First-principles data

[DFT-PBEsol] Pb₂CoZnS₄ [P4/mmm, no. 123]: density of states within about 0.2 eV of the Fermi energy = 0.581 states/eV per atom, spin polarization ratio near the Fermi energy = -75.66 %, maximum site-projected spin moment = 1.417 μB
[rVV10] SnPBr [P3m1, no. 156], under 0.5 GPa pressure: volume per atom = 27 Å³ per atom
[DFT-PBEsol] Ta₃WSi₈ [Immm, no. 71] (remark: doubtful: it includes the strain energy of another functional's geometry): E_form = -0.5 eV per atom
[DFT-PBEsol] AgCoO₂ [R3̄m, no. 166] (remark: without LO-TO splitting): highest Γ-point phonon frequency = 625 cm⁻¹
[DFT-PBEsol] LaBiScAlO₆ [I4̄, no. 82]: CBM effective mass = 0.37 m₀
[SevenNet-l3i5 (machine-learned potential)] ordered BaZr₀.₅Ti₀.₅Se₃ [Pmm2, no. 25]: frequency of the lowest Γ-point optical mode (negative values denote imaginary frequencies) = -73.66 cm⁻¹
[DFT (LDA)] AlTaCl₈ [P2, no. 3]: E_form = -1.6 eV per atom
[DFT-PBEsol] VSe2, sheet (remark: without LO-TO splitting): highest Γ-point phonon frequency = 365 cm⁻¹